Calculated properties

With r²SCAN, we obtain for O6 Sb1 Sr2 Zn1 (R3̄) a worst-axis resistivity scaling figure of merit ρ_0 × λ of 28.2 ×10⁻¹⁶ Ω m² and a current spin polarisation P of -99 %.